DFT results

1. Ba3SrC8 [C2], +3.6% shear strain between [100] and [010]: PET-OMAD-S+D3(BJ) (machine-learned potential) (remark: without LO-TO splitting) highest zone-center phonon 1870 cm-1